At the B2GP-PLYP-D3(BJ)//ωB97X-D3(BJ) level, the gas-phase ion-pair formation e⁻ + BH3(OMe2) → BH2(OMe2)⁺ + H⁻ + e⁻ (remark: not checked against measurements) shows a thermochemical threshold at 0 K of 8.65 eV. At the PBE0-D3(BJ)//ωB97X-D3(BJ) level, the dissociative attachment process e + TiH2F → F + TiH2⁻ in the gas phase (remark: not checked against measurements; a ground state's spin is unsure) shows a thermochemical threshold at 0 K of 5.51 eV. At the B2GP-PLYP-D3(BJ)//ωB97X-D3(BJ) level, the gas-phase dissociative electron attachment e⁻ + Ta(tBu)Cl4 → TaCl4 + tBu⁻ (remark: not checked against measurements) shows a thermochemical threshold at 0 K of 2.23 eV. According to PBE0-D3(BJ)//ωB97X-D3(BJ), the polar dissociation of an isolated GeClBr2 molecule to GeClBr⁺ and Br⁻ by electron impact (remark: not checked against measurements) has a thermochemical threshold at 0 K of 8.07 eV. According to B2GP-PLYP-D3(BJ)//ωB97X-D3(BJ), the gas-phase ion-pair formation e⁻ + Ir(allyl)2 → Ir(allyl)⁺ + allyl⁻ + e⁻ (remark: not checked against measurements) has a thermochemical threshold at 0 K of 10.23 eV. According to PBE0-D3(BJ)//ωB97X-D3(BJ), the gas-phase ion-pair formation e⁻ + Te(OH)(OiPr) → Te(OiPr)⁺ + OH⁻ + e⁻ (remark: not checked against measurements) has a thermochemical threshold at 0 K of 9.18 eV. At the B2GP-PLYP-D3(BJ)//ωB97X-D3(BJ) level, the gas-phase dissociative ionization e⁻ + Ga(O2CH)3 → Ga(O2CH)2⁺ + O2CH + 2 e⁻ (remark: not checked against measurements) shows a thermochemical threshold at 0 K of 11.87 eV. At the ωB97M-V//ωB97X-D3(BJ) level, the gas-phase dissociative electron attachment e⁻ + Ge(allyl)2 → Ge(allyl) + allyl⁻ (remark: not checked against measurements) shows a thermochemical threshold at 0 K of 1.55 eV. According to r²SCAN-D4//ωB97X-D3(BJ), the gas-phase dissociative ionization e⁻ + TaCl4(OSiMe3) → TaCl4⁺ + OSiMe3 + 2 e⁻ (remark: not checked against measurements) has a thermochemical threshold at 0 K of 11.88 eV. According to B2GP-PLYP-D3(BJ)//ωB97X-D3(BJ), the gas-phase dissociative electron attachment e⁻ + NiCl2(OMe2) → NiCl2⁻ + Me2O (remark: not checked against measurements) has a thermochemical threshold at 0 K of -2.44 eV. According to B2GP-PLYP-D3(BJ)//ωB97X-D3(BJ), the gas-phase ion-pair formation e⁻ + WO2H(OiPr) → WO2(OiPr)⁺ + H⁻ + e⁻ (remark: not checked against measurements) has a thermochemical threshold at 0 K of 11.23 eV. According to B2GP-PLYP-D3(BJ)//ωB97X-D3(BJ), the gas-phase ion-pair formation e⁻ + ZrCl2(NEtMe) → ZrCl(NEtMe)⁺ (rearranged) + Cl⁻ + e⁻ (remark: not checked against measurements) has a thermochemical threshold at 0 K of 7.71 eV.